Task: estimate the r2SCAN on HSE06 geometries result for a boron–silicon defect pair (B(C)–Si(C)) in 4H-SiC (No. 186) (4H polytype, charge 0, spin 1/2, on the quasi-cubic site of C and the quasi-cubic site of C, about C1 symmetry, nucleus: Si with 3 C at 1.88 to 1.89 Å and 1 B at 1.98 Å, 1.98 Å from the atom with the most spin) (remark: the isotropic part lacks core polarization).
Answer: isotropic HFCC of ²⁹Si -75.8 MHz and anisotropic HF interaction constant b for ²⁹Si (defined by A∥ = a + 2b) -15.0 MHz

Q: What does PBEsol on HSE06 geometries give for a boron–titanium defect pair (B(Si)–Ti(Si)) in beta-Si3N4 (charge 0, spin 1/2, about Cs symmetry, nucleus: Si with 4 N at 1.70 to 1.78 Å, 1.78 Å from the atom with the most spin) (remark: the isotropic part lacks core polarization)?
A: The isotropic HFCC of ²⁹Si is 16.0 MHz and the anisotropic HF interaction constant b for ²⁹Si (defined by A∥ = a + 2b) is 0.37 MHz.

Task: estimate the DD-PBE0 on HSE06 geometries result for a phosphorus–yttrium defect pair (P(Si)–Y(Zr)) in zircon-type ZrSiO4 (charge +1, spin 1/2, about Cs symmetry, nucleus: Si with 4 O at 1.59 to 1.69 Å, 1.69 Å from the atom with the most spin) (remark: the isotropic part lacks core polarization).
Answer: isotropic HFCC of ²⁹Si 28.0 MHz and anisotropic HF interaction constant b for ²⁹Si (defined by A∥ = a + 2b) 1.06 MHz

Q: What does PBEsol on HSE06 geometries give for a nitrogen–silicon defect pair (N(O)–Si(Al)) in alpha-Al2O3 (charge +1, spin 1/2, about C1 symmetry, nucleus: Si with 5 O at 1.77 to 1.91 Å and 1 N at 1.80 Å, part of the defect, 1.8 Å from the atom with the most spin) (remark: the isotropic part lacks core polarization)?
A: The isotropic HFCC of ²⁹Si is 30.6 MHz and the anisotropic HF interaction constant b for ²⁹Si (defined by A∥ = a + 2b) is -0.32 MHz.